Calculated properties

Task: estimate the DFT-LDA result for double perovskite Ba2ZnMoO6.
Answer: bulk modulus 156 GPa

Task: estimate the PET-OMAD-S (machine-learned potential) result for CaLaY2Te4 (P2/m) (+0.8% uniaxial strain along [001]).
Answer: volume 29.7 Å³ per atom

Q: What does rev-vdW-DF2 give for TaTiPtSe6 (Cm) (at 2 GPa) (remark: doubtful: this method may have relaxed the cell to another structure than the given one)?
A: The density of states within about 0.2 eV of the Fermi level is 0.525 states/eV per atom.

Task: estimate the DFT (PBEsol) result for Hf2CN (I41/amd).
Answer: density of states within about 0.4 eV of the Fermi level 0.210 states/eV per atom and energy relative to the Pmm2 order -8.656 meV/atom

Task: estimate the hybrid DFT (HSE06) result for Zr4AuIn3 (P4/mmm).
Answer: energy of formation -0.44 eV per atom

Q: What does MACE-MPA-0 (machine-learned potential) give for BaCu2S4 (I41/a)?
A: The shear modulus (Hill average) is 8.69 GPa, the Young's modulus (Hill average) is 24.65 GPa, the elastic constant C11 is 62.29 GPa, the elastic constant C12 is 40.46 GPa, the elastic constant C13 is 42.82 GPa and the elastic constant C33 is 88.01 GPa.

Task: estimate the SevenNet-l3i5 (machine-learned potential) result for CdPb3SSe3 (Immm) (42% unlike-species pairs, Imm2 ordering).
Answer: volume 27.9 Å³ per atom

Task: estimate the PET-OMat-S (machine-learned potential) result for CrFePt2 (Pmm2) (remark: not the ground state).
Answer: volume 13.3 Å³ per atom

Q: What does r2SCAN+SOC give for Y2TiHf3Ir6 (Immm)?
A: The energy of formation is -0.87 eV per atom.

Q: What does rev-vdW-DF2 give for LuI3 (P63/m)?
A: The calculated band gap is 2.18 eV.
Experimentally, LuI3 (R-3) has a band gap of 4.2 eV.

Task: estimate the rVV10 result for Hf2TaSnS8 (P3m1).
Answer: lowest optical phonon at the zone centre (negative if imaginary) 16.80 cm⁻¹

Q: What does B1WC give for SiC2O4 (C2/c)?
A: The calculated smallest direct gap is 2.867 eV.

Q: What does DFT-LDA give for Fe2AgIn3 (P4/mmm) (remark: doubtful: it includes the strain energy of another functional's geometry)?
A: The energy of formation is 0.21 eV per atom.

Q: What does hybrid DFT (HSE06) give for ZrNbSe3Te (Pm) (-3% biaxial strain parallel to (001))?
A: The calculated band gap is 0.00 eV.

Q: What does DFT (PBEsol) give for Na2AlGaS4 (C2)?
A: The mean distance from the Na site to its 12 nearest neighbours is 3.281 Å.

Q: What does PBEsol+DMFT give for Ti2V2Si4As3P (I4mm)?
A: The calculated band gap is 0.00 eV.

Q: What does r2SCAN+D3(BJ) give for C16H10HgN4O2 (P-1)?
A: The mean electron mass is 1.04 electron masses.

Q: What does DFT-LDA give for PtTaF6 (C2/m)?
A: The density of states within about 0.2 eV of the Fermi level is 0.488 states/eV per atom.

Task: estimate the DFT (r2SCAN) result for a sheet of HfSn2S6 (+4.8% biaxial strain in its plane) (remark: doubtful).
Answer: hole mass (harmonic mean over directions) 1.505 m_e

Task: estimate the DFT (r2SCAN) result for BaCaCu8As4 (C2/m).
Answer: density of states within about 0.4 eV of the Fermi level 0.346 states/eV per atom

Q: What does SevenNet-l3i5 (machine-learned potential) give for Cs2LiAlH6 (Fm-3m) (remark: without LO-TO splitting)?
A: The top optical phonon is 1300 cm⁻¹.

Q: What does DFT (r2SCAN) give for dolomite CaMgC2O6 (R-3) (+1.6% uniaxial strain along [11-20]) (remark: doubtful: two programs disagree under PBEsol)?
A: The hole mass (harmonic mean over directions) is 4.349 m_e.

Task: estimate the DFT (PBEsol) result for InGaMgSe4 (R3m).
Answer: shear modulus (Hill average) 16.00 GPa, Young's modulus (Hill average) 42.88 GPa, elastic constant C11 76.26 GPa, elastic constant C12 36.86 GPa, elastic constant C13 29.56 GPa and elastic constant C33 60.97 GPa

Q: What does PET-OMat-S (machine-learned potential) give for Ti3Ni4 (I4/mmm) (on the lattice of Ti3Pd4)?
A: The elastic constant C44 is 37.81 GPa, the Poisson's ratio (Hill average) is 0.224, the longitudinal speed of sound in a polycrystal is 4.117 km/s, the transverse speed of sound in a polycrystal is 2.456 km/s and the elastic Debye temperature is 322.2 K.

Task: estimate the PET-OMat-S (machine-learned potential) result for TiTa4Fe5 (P4/mmm) (+2.4% biaxial strain in the (001) plane).
Answer: volume 14.4 Å³ per atom

Q: What does DFT (r2SCAN) give for Ga4NSb3 (P3m1)?
A: The density is 5.585 g/cm³, the mean distance to the nearest neighbour is 2.397 Å, the lattice constant a is 4.096 Å, the lattice constant c is 13.47 Å and the mean distance from the Sb site to its 4 nearest neighbours is 2.604 Å.

Q: What does DFT-LDA give for AuCl3 (P21/c) (+3% biaxial strain in the (001) plane, other dimensions held)?
A: The mean electron mass is 2.02 electron masses.

Task: estimate the PET-OMat-S (machine-learned potential) result for Fe3ZnGe2 (P6/mmm) (remark: without LO-TO splitting).
Answer: top optical phonon 303 cm⁻¹

Task: estimate the TM result for MnBBiO (Pmc21).
Answer: density of states within about 0.4 eV of the Fermi level 0.376 states/eV per atom and largest spin moment on one atom 3.557 μB

Task: estimate the DFT (r2SCAN) result for AlPS2Se2 (P1).
Answer: energy of formation -0.59 eV per atom

Q: What does hybrid DFT (HSE06) give for AuAlS2 (I-42d)?
A: The lowest optical phonon at the zone centre (negative if imaginary) is -31.11 cm⁻¹.

Task: estimate the PET-OMat-S (machine-learned potential) result for NiTiO3 (R-3) (62% unlike-species pairs, R-3 ordering) (remark: not the ground state).
Answer: volume 10.6 Å³ per atom